Computed values

Ge substituting for P in 3C-GaP (charge -1, atom: P with 4 Ga at 2.34 to 2.37 Å, 3.9 Å from the defect) was studied in r²SCAN, where its QTAIM atomic charge of P in the ground state equals -0.80 e and its Bader charge difference Δq of P (defective minus pristine crystal) equals 0.00 e.
The complex formed by Ga substituting for Hf and interstitial H in ZrHfO₄ (Pc, monoclinic) (spin-1/2 center of approximate C1 symmetry in the -1 charge state, polar o-phase, Hf and Zr ordered on alternate (001) planes) was studied in r²SCAN on HSE06 geometries (remark: this charge is never the stable one), where its sum of Ga atomic spin populations equals 0.31 electrons, its sum of H atomic spin populations equals 0.23 electrons, its sum of Hf atomic spin populations equals 0.03 electrons, its sum of O atomic spin populations equals 0.39 electrons and its sum of Zr atomic spin populations equals 0.06 electrons.
The reaction O-AlH2(NEtMe2)* + NH3 → O-AlH(NH2)(NEtMe2)* + H2 (co-reactant's ligand exchange; following O-H* + AlH3(NEtMe2) → O-AlH2(NEtMe2)* + H2; the grafted Al is bonded to one O of the surface) on α-cristobalite SiO₂(101) surface with 4.9 single silanol groups/nm² (calculated in a cell of 1.63 square nanometers) was studied in rev-vdW-DF2//r²SCAN+rVV10 (remark: not checked against measurements), where its energy of adsorption of the unreacted species (exothermic taken as negative) equals -0.72 eV, its E(separated products) − E(separated reactants) equals -0.88 eV, its reaction energy from separated reactants to separated products at the most favorable site found equals -0.93 eV, its energy of reaction with all products still adsorbed, relative to the isolated reactants equals -0.95 eV and its energy required to desorb the gaseous product equals 0.07 eV.
The reaction Ga-O + H2 → Ga-H + H-O of one molecule with one Ga-O bond in amorphous Ga2O3 (at one 1.84 Å bond picked as typical, with the attacked Ga bonded to 5 O, and the leaving O to 3 Ga at angles of 99° and 129° to the bond) was studied in r²SCAN+rVV10 (remark: this method missed its lab check on reaction energies; a learned potential made the glass; the search is unsure in glasses with a metal; reducing the cations instead may be far more favourable; the attacked bond doesn't fully break), where its overall reaction energy from the free gas molecule and guest-free glass to the product (negative if downhill) equals 0.93 eV.
a single Ni adatom on Cu(111) under 1.5% of biaxial compression was studied in RPBE (remark: the same calculation in r2SCAN+rVV10 missed its lab check on metal adatoms; functionals disagree on its spin), where its E_ads (vs. isolated atom, negative = bound) equals -2.565 eV.
ferroelectric t-PbZr₀.₅Ti₀.₅O₃(001) (P4mm) between (001)-oriented chromium plates with no voltage across them (16 cation planes thick, ending in (Zr,Ti)O2 below and PbO above, ordered alloy, bcc Cr strained to fit the film, abrupt single-domain model, polarized toward the top interface) was studied in spin-polarized r²SCAN+rVV10 on geometries relaxed without spin (remark: the same calculation in HSE06 missed its lab check; sensitive to spin), where its n-type SBH (polarization away from the interface) equals 0.60 eV, its Φ_n (P pointing toward the interface) equals 0.15 eV, its hole barrier height for polarization directed away from the interface equals 2.20 eV and its hole injection barrier at the electrode to which the polarization points equals 2.66 eV.
The complex formed by B substituting for Mg and B substituting for Mg in B1 MgO (charge -1, spin 1/2, about C2v symmetry, nucleus: O with 5 Mg at 1.91 to 2.06 Å, 2.54 Å from the atom with the most spin, mean of 2 alike) was studied in r²SCAN on HSE06 geometries, where its ¹⁷O quadrupole coupling constant equals 2.21 MHz and its net unpaired spin inside the atomic Voronoi polyhedron equals 0.084 electrons.
Within r²SCAN+rVV10, a surface O atom (bonded to 2 Ti, and to Ti of the adsorbate; 0.1 Å above the adsorbate-free surface's top heavy atom) beside the adsorbed product of the step Ti(OiPr)4 → Ti(OiPr)3* + OiPr* on bare anatase TiO2(101) (coverage 0.86 per nm²) (remark: the product may have lower forms) is found to have a length of the shortest oxygen–titanium bond of 2.03 Å, a maximum O–Ti bond length of 2.06 Å and an interatomic distance of the O-Ti bond (substrate to adsorbate) of 1.84 Å.